When the reaction H2O* → OH* + H* on Ru(10-15) precovered with 1.8 acac per nm² (1.69 nm² cell, acac: acetylacetonate) is calculated with rev-vdW-DF2 (remark: this method missed its lab check on clean surfaces' barriers; any barrier to entering the layer is left out), the transition-state energy referenced to the vapour-phase reactant is -0.15 eV. When a Sn atom (in C2H7OSn; bonded to O and 2 C, and to O of the surface) of the adsorbed product of the step O-SnMe3* + H2O → O-SnMe2(OH)* + CH4 (earlier: SnMe4 binds at O-H and loses Me as CH4) on hydroxylated wurtzite ZnO(0001) surface with 5.6 OH per nm² in bridge sites (at a coverage of 0.92/nm²) is calculated with PBEsol ΔSCF on r2SCAN+rVV10 geometries (remark: its lab check passed, but had no case like this; the slab has an unscreened polarization field; the slab's own field lowers the top's lines by roughly 0.2 eV against the substrate's; its calibration, in a metal, may not carry over; the product may have lower forms), the BE(Sn 3d5/2) relative to E$_{vac}$ of the surface prior to adsorption (single-line experimental calibration) is 489.80 eV. We ran r²SCAN on an O atom (bonded to 2 In and 1 Zn at 1.95 to 2.12 Å) in amorphous In-Ga-Zn oxide (In:Ga:Zn = 2:1:3) (defect-free, quenched sample 3) (remark: such values missed their lab check; a learned potential made the glass) and found that its oxygen-17 quadrupolar coupling C_Q is 4.80 MHz and its quadrupole asymmetry parameter η is 0.62. When the band of the symmetric N-H stretch of hydrogen-bonded NH2 bonded to Hf and Si (one mode per cell) at the reacting site after the step N-HfCl3* + N2H4 → N-HfCl2(NHNH2)* + HCl (earlier: HfCl4 binds at N-H and loses Cl as HCl) on β-Si$_{3}$N$_{4}$(0001) with 6.0 NH$_{2}$/nm² and 6.0 NH/nm² (computational cell 1.5 nm² in area) is calculated with r2SCAN+rVV10 (remark: such values missed their lab check in r2SCAN+rVV10; the product may have lower forms; rough for a hydrogen-bonded group), the anharmonic wavenumber ν̃_anh (Morse approximation) is 3173 cm⁻¹. We ran r2SCAN+rVV10 on a wurtzite-phase AlN (0001) layer between two grounded Ti-terminated TiN (111) contacts (8 cation planes thick, rock-salt TiN strained to fit the film, abrupt single-domain model, with 1/3 N added for each outermost cation at its top interface, polarized away from the top interface) (remark: not checked against measurements; sensitive to spin in the reference capacitor) and found that its top-interface n-type SBH change from its stoichiometric value is 0.84 eV. We ran r²SCAN on the H-N pair (interstitial H and interstitial N) in Nb in Im-3m (108-site supercell, 2.58 Å apart, sharing 2 host neighbours, H beside 4 Nb, N beside 6 Nb) (remark: not checked against measurements; the interaction reaches far, so further shells and periodic images may matter) and found that its binding energy (positive for attraction) is -0.106 eV. When a •N≡Si2Ga dangling bond with an added F, near the interface of Si$_{3}$N$_{4}$ on polar-face GaN (a-Si$_{3}$N$_{4}$/GaN(0001) Ga-face, interface 1, 1.3 Å into the a-Si$_{3}$N$_{4}$) is calculated with HSE06 (remark: one site in one model; the carrier is trapped on other atoms nearby; the site was built around H, so may be tight; a lower structure may be missing; the passivant also bonds to other atoms; not checked against measurements), the detachment energy of fluorine as a free atom, with the charge state staying at 0 is 1.71 eV. When a substitutional La impurity at the Zr site complexed with a substitutional C impurity at the O site (LaZr–CO) in m-ZrO$_{2}$ (charge 0, spin 1/2, on the O site with 4 Zr at a mean 2.21 Å, about C1 symmetry, nucleus: La with 6 O at 2.25 to 2.46 Å and 1 C at 2.57 Å, part of the defect, 2.57 Å from the atom with the most spin) is calculated with DD-PBE0 on HSE06 geometries (remark: the isotropic part lacks core polarization), the ¹³⁹La Fermi contact hyperfine coupling is 4.40 MHz and the axial component T of the ¹³⁹La A-tensor (A∥ = a$_{iso}$ + 2T) is 16.9 MHz. When a substitutional Ag impurity at the Li site (AgLi) in ferroelectric LiTaO$_{3}$ in R3c is calculated with DD-RSH-CAM (remark: less sure for a partly filled d or f shell), the charge-state transition level (4+/3+) referenced to the VBM is 1.12 eV, the charge-state transition level (4+/3+) under the CBM is 5.42 eV, the charge-state transition level (3+/2+) referenced to the VBM is 1.48 eV and the charge-state transition level (3+/2+) under the CBM is 5.06 eV. When a near-interfacial O vacancy in the am-Al$_{2}$O$_{3}$/ZnO(11$\bar{2}$0) heterostructure (distance to interface 2 = 2.3 Å, in a-Al$_{2}$O$_{3}$, Al coordination number 3) is calculated with HISS (remark: one site in one model; not converged with the cell's size; the same calculation in HSE06 missed its lab check), the thermodynamic charge transition level ε(+1/0) referenced to the ZnO valence band maximum is 3.29 eV. When an ordered monolayer of the phosphonic acid C8H19O3P (R-PO(OH)2 → RPO3H* + ½ H2, R = octyl) on (0001) face of bare rhenium (1-molecule cell, 3.81 molecules/nm²) is calculated with BEEF-vdW on rev-vdW-DF2 geometries (remark: not checked against measurements), the reaction energy per molecule relative to the uncoated surface and gas-phase molecules (negative = favorable) is -2.19 eV and the φ (uncoated substrate) is 5.24 eV. When the elementary reaction Si$_{3}$H$_{8}$* → SiH$_{3}$SiH$_{2}$SiH$_{2}$* + H* on Si-terminated WSi$_{2}$(112) (tetragonal phase) at a preadsorbed Si coverage of 14.5 nm⁻² (slab area 1.24 × 10⁻¹⁴ cm² per cell) is calculated with harmonic transition-state theory on optB88-vdW//rev-vdW-DF2 (remark: the same calculation in rev-vdW-DF2 missed its lab check on clean surfaces' barriers; the barrier may be far too high, as the path may not begin at the reactant's lowest pose; the search may have missed a lower arrangement of the layer), the log10 of the reactive sticking coefficient at 300 °C is -2.9. We ran r2SCAN+rVV10 on N/Cl anion-site codoped P21/c monoclinic ZrO$_{2}$ at 3.12% and 3.12% of anion sites respectively (relaxed lattice, Zr$_{32}$O$_{60}$N$_{2}$Cl$_{2}$ simulation cell) and found that its effective coordination of Cl atoms is 3.0 and its average first-shell bond length of Cl is 2.529 Å. We ran r²SCAN on PtSi in Pnma (MnP-type, b < a < c, (010)[001] shear, all other stress components relaxed) (remark: in r2SCAN the structure is unstable, or nearly so, even before it's strained) and found that its normal strain ε$_{n}$ across the shear plane at γ = 19.2% is 6.7 % and its normal strain ε$_{n}$ across the shear plane at γ = 21% is 6.3 %. We ran ωB97X-D3(BJ) on gaseous Mo(CH3)3Cl2 and found that its electric dipole moment is 0.45 D. When a single Co adatom on Ru-substituted Cu(111) (Ru in 1/4 of the top layer) is calculated with RPBE (remark: the same calculation in r2SCAN+rVV10 missed its lab check on metal adatoms; the slab's magnetism may be an artefact; the added element's arrangement is assumed), the atomic adsorption energy with respect to the isolated atom (negative means binding) is -3.049 eV. We ran DD-RSH-CAM on an interstitial N atom (N$_\text{i}$) in InAl$_{3}$As$_{4}$ in P$\bar{4}$3m (atomically ordered alloy) (remark: a lower state may be missing; this method missed its lab check) and found that its highest stable charge state is 1 e and its lowest value of q among the stable charge states is -3 e. We ran HSE06 on r2SCAN geometries on a Zn atom (bonded to 3 O; to 4 O without the defect; 2.66 Å from the defect) at an O vacancy holding one H (charge +1; as H on metal; the missing O was bonded to 4 Zn; nearest metals Zn at 1.7 Å, Zn at 2.0 Å, Zn at 2.2 Å, Zn at 2.7 Å and Zn at 3.2 Å) in amorphous Ga-Zn mixed oxide with a molar Ga-to-Zn ratio of 1:2 (remark: such values missed their lab check; a learned potential made the glass) and found that its ⁶⁷Zn quadrupolar coupling constant C_Q is 42.6 MHz. When an O atom (bonded to 2 In and 2 Zn at 1.97 to 2.24 Å) in amorphous In-Zn mixed oxide with a molar In-to-Zn ratio of 1:1 (non-defective cell, melt-quench realization 5) is calculated with r²SCAN (remark: such values missed their lab check; a learned potential made the glass; the sign means little, as η is near 1), the oxygen-17 quadrupolar coupling C_Q is -1.06 MHz and the quadrupole asymmetry parameter η is 0.90. We ran r2SCAN+rVV10 on CF$_{4}$ adsorbate on a clean In$_{0.5}$Ga$_{0.5}$As(110) substrate (associative (non-dissociative) adsorption at 0.69 nm⁻²) (remark: the alloy is an ordered stand-in) and found that its minimum non-bonding separation of adsorbate F from surface In is 2.90 Å and its largest-magnitude change in C-F bond length on adsorption (signed) is 0.017 Å. When a Zn atom (bonded to 5 O; to 4 O without the defect; 3.18 Å from the defect) at interstitial H (charge -1; as a hydroxyl; nearest metals Zn at 2.5 Å, Zn at 2.8 Å, In at 2.8 Å, In at 2.8 Å and Zn at 2.8 Å) in amorphous mixed oxide of indium, gallium and zinc in the atomic proportions 5:1:3 is calculated with HSE06 on r2SCAN geometries (remark: such values missed their lab check; a learned potential made the glass; it may ionize in a larger cell; metals trap two of the electrons, and in HSE06 such forms are almost never as stable as charge +1; includes a lasting rearrangement of the glass; the sign means little, as η is near 1), the ⁶⁷Zn quadrupolar coupling constant C_Q is -24.2 MHz. When the gas-phase oxidative addition NbHCp2 + CH3OH → NbH2(CH3O)Cp2 is calculated with r2SCAN-D4 on a saddle from the learned potential OrbMol-v2 (remark: not checked against measurements; DFT didn't confirm this saddle), the transition-state electronic energy relative to the separated reactants, triplet path is 189.3 kJ/mol. When Cp–SiI bond breaking, cyclo[CH(SiI)CHCHCHCH]* → (Cp)* + SiI*, on Mo/Si-terminated tetragonal MoSi$_{2}$ (110) is calculated with rev-vdW-DF2 (remark: not checked against measurements), the reaction energy with each species adsorbed separately is 0.30 eV. When the aqueous cleavage of the Ga-O bond of GaF2(H2O)-OGa(OH)2(H2O) (a cluster model of Ga2O3) by HCl (3 further explicit waters, etchant at 1 mol/L, its parts already together, a path on which the metal first binds the new group) is calculated with PBE0-D3(BJ)/SMD//B3LYP-D4 (remark: this method missed its lab check; the metal has fewer neighbors than in many solids, so may react far more easily than its film; the metal may hold too few waters; ωB97M-V's barriers on metals are below measured ones; forms with a further bridge, which can be much lower, were left out), the Gibbs energy of activation at 25 °C taken as the largest increase from the reactants or any preceding minimum is 29.5 kJ/mol and the log10 k (Eyring, per bond, k in s⁻¹, 25 °C, 1 M preassociated etchant) is 7.6.